r2SCAN predicts that interfacial diffusion of Sn at the Mo(110)/TiN(111) coincidence interface with Ti-terminated TiN (14:13 heterointerface supercell, azimuthal angle 0.8°, misfit strain of 0.2% and -2.7% accommodated in TiN) (remark: this method missed its lab check; an idealized interface) has an activation energy including any defect formation (along [-111]) of 4.04 eV, an activation energy including any defect formation (along [1-12]) of 4.04 eV, an activation energy in the easiest direction minus the bulk's of -0.12 eV and an activation energy in the easiest direction minus the bulk's, plus the segregation energy of -0.87 eV.